With SevenNet-l3i5 (machine-learned potential), we obtain for sulfur at the oxygen position (4-fold site) in perovskite zinc metagermanate [Pnma, No. 62] (1-in-24 replacement) a substitution energy of 3.06 eV.
Calculations on boron at the carbon position in Si5C [P2/m, No. 10] (1-in-4 replacement) with r²SCAN yield a substitution energy of -1.13 eV.
With GGA-PBEsol, we obtain for silicon at the aluminum position (site 2 of 2) in Al2Ga2As3Sb [P3m1, No. 156] (1-in-8 replacement) a substitution energy of 1.46 eV.
Calculations on phosphorus at the arsenic position in CoSc2As [Amm2, No. 38] (1-in-6 replacement) with PET-OMat-S (machine-learned potential) yield a substitution energy of -0.49 eV.